First-principles data

compound & space group & system & theory & remark & DOS within ~0.2 eV of E$_{F}$ [states/eV per atom] \\
\hline
SrPt$_{2}$In$_{3}$ & Cmcm, no. 63 & (110)-oriented surface, 6.7 Å film & SG4 & doubtful & 0.512 \\